Computed values

Calculations on MgScRh (P-62m) with PBEsol yield a ΔH_f of -0.5 eV/atom.
With MACE-MPA-0 (machine-learned potential), we obtain for orthorhombic LuTaN2O (No. 26) a ΔH_f of -2.0 eV/atom.
Calculations on tetragonal Hf2MoRu (No. 123) with PET-OMAD-S (machine-learned potential) yield a ΔH_f of -0.4 eV/atom.
With PBEsol, we obtain for Ca2Bi2O7 (C2/m) a ΔH_f of -1.6 eV/atom.
With r2SCAN, we obtain for monoclinic Be2HgZnTe4 (No. 8) a ΔH_f of -0.4 eV/atom.
With r2SCAN, we obtain for tetragonal Cu3MoAs2 (No. 115) a ΔH_f of 0.0 eV/atom.
Calculations on tetragonal Hf4ZrCu (No. 123) with PBEsol yield a ΔH_f of 0.0 eV/atom.
Calculations on rhombohedral magnesium thioaluminate (No. 166) with PBEsol+D3(BJ) yield a ΔH_f of -1.3 eV/atom.
With vdW-DF-C09, we obtain for tetragonal Ti4MoRu3 (No. 123) (remark: doubtful: it includes the strain energy of another functional's geometry) a ΔH_f of -0.6 eV/atom.
Calculations on Ca2Ir3Si (R-3m) with LDA yield a ΔH_f of -0.6 eV/atom.
With PET-OMat-S (machine-learned potential), we obtain for cubic Nb6VPt (No. 200) a ΔH_f of -0.2 eV/atom.
With HSE06, we obtain for trigonal Y3GeS2 (No. 164) a ΔH_f of -1.8 eV/atom.
Calculations on Mg3BeAs2O (P4/mmm) with MACE-MPA-0 (machine-learned potential) yield a ΔH_f of -0.8 eV/atom.
With OFR2, we obtain for hexagonal Mo3Ru2Ni (No. 187) a ΔH_f of 0.1 eV/atom.
Calculations on BaGa2 (Fd-3m) with PBEsol+D3(BJ) yield a ΔH_f of -0.5 eV/atom.
With HSE06, we obtain for monoclinic Ti5Al2 (No. 12) a ΔH_f of -0.3 eV/atom.